Calculated properties

| compound | system | functional | remark | result |
|---|---|---|---|---|
| bare TiN(100) surface | inhibitor layer of 1-octanethiol (bound by OctSH → C8H17S* + ½ H2), 1.78 nm² cell | RPBE//r2SCAN+rVV10 | r2SCAN+rVV10 missed its lab check on layers' densities and losses; the layer may not be full | number of molecules per unit area at saturation (until sites run out or further molecules gain over 1.0 eV less than the first) 5.0 molecules per nm² |
| methylated amorphous SiO2 with 2.8 × 10¹⁴ Si-CH3/cm² and 1.4 × 10¹⁴ OH/cm² (SiOCH model) | inhibitor layer of methanesulfonic acid (bound by MeSO3H + OH* → CH3SO3* + H2O), 1.45 nm² cell | optB88-vdW//r2SCAN+rVV10 | r2SCAN+rVV10 missed its lab check on layers' densities and losses; another form might fill its gaps; one patch of a glass that a learned potential made; the slab may have a lower form | number of molecules per unit area at saturation (until sites run out or further molecules gain over 0.5 eV less than the first) 0.7 molecules per nm² |
| amorphous HfO2 surface with an OH density of 6.7 nm⁻² | inhibitor layer of 1,2-ethanedithiol (bound by ethanedithiol + OH* → C2H5S2* + H2O), 1.19 nm² cell | ωB97M-V//r2SCAN+rVV10 | r2SCAN+rVV10 missed its lab check on layers' densities and losses; one patch of a glass that a learned potential made; the full layer is unfavourable at 200 °C and 100 Pa | number of molecules per unit area at saturation (until sites run out or further molecules gain over 0.7 eV less than the first) 3.3 molecules per nm² |
| Mo (110), bare | inhibitor layer of trimethoxy(phenyl)silane (bound by SiPh(OMe)3 → SiC9H13O3* + ½ H2), 1.54 nm² cell | optB88-vdW//r2SCAN+rVV10 | r2SCAN+rVV10 missed its lab check on layers' densities and losses | number of molecules per unit area at saturation (until sites run out or further molecules gain over 2.0 eV less than the first) 1.3 molecules per nm² |
| amorphous Al2O3 surface with an OH density of 7.2 nm⁻² | inhibitor layer of dichlorodimethylsilane (bound by SiMe2Cl2 + H* → SiC2H6Cl* + HCl), 1.11 nm² cell | ωB97M-V//r2SCAN+rVV10 | r2SCAN+rVV10 missed its lab check on layers' densities and losses; one patch of a glass that a learned potential made; the slab has a lower form | number of molecules per unit area at saturation (until sites run out or further molecules gain over 1.0 eV less than the first) 3.6 molecules per nm² |
| bare Cu(111) | inhibitor layer of butyl(dimethylamino)dimethylsilane (bound by SiMe2(nBu)(NMe2) → SiC8H20N* + ½ H2), 1.48 nm² cell | r2SCAN+rVV10 | this method missed its lab check on layers' densities and losses | number of molecules per unit area at saturation (until sites run out or further molecules gain over 0.5 eV less than the first) 1.3 molecules per nm² |